Simulation summary

compound; system; theory; WBI of the Ge–Se bond to the leaving group; intrinsic atomic orbital partial charge on the central germanium atom [e]; IAO partial charge of the leaving selenium atom [e]; Wiberg bond index of the forming Ge–O bond
transition state of OH⁻-mediated Ge-Se bond scission in GeH₂(OH)-SeGeH₃ (a GeSe cluster model) in aqueous solution; "3 further explicit waters, etchant at 1 mol/L, direct path with no adduct; at this point: Ge-O forms, Ge-Se breaks and H transfer"; ωB97M-V/SMD//B3LYP-D4; 0.74; 0.92; -0.54; 0.27